First-principles data

amorphous Si30B8O72 (borosilicate glass, 4 B : 15 Si), reaction B-O + HF → B-F + H-O of one molecule with one B-O bond, at one 1.36 Å bond picked as typical, with the attacked B bonded to 3 O, and the leaving O to 1 B and 1 Si at an angle of 145° to the bond, with the molecule beside it, before it reacts by r2SCAN+rVV10 (remark: the glass is a bond-switching model) => distance between the attacked B and the leaving O 1.36 angstrom, interatomic distance from the attacked B center to the F of the reacting molecule 3.89 angstrom, internuclear distance r from the transferred H to the F of the attacking molecule 0.95 angstrom, internuclear distance r from the migrating H to the leaving-group O 3.28 angstrom
borophosphosilicate glass with three B and two P to 14 Si (modelled as Si28B6P4O75), reaction B-O + H2 → B-H + H-O of one molecule with one B-O bond, at one 1.37 Å bond picked for a low transition state, with the attacked B bonded to 3 O, and the leaving O to 1 B and 1 Si at an angle of 129° to the bond, in the product by r2SCAN+rVV10 (remark: the glass is a bond-switching model) => distance between the attacked B and the leaving O 2.36 angstrom, distance between the attacked B and the attacking H of the molecule 1.18 angstrom, interatomic distance between the reacting molecule's attacking H and the migrating H 2.30 angstrom, internuclear distance r from the migrating H to the leaving-group O 0.99 angstrom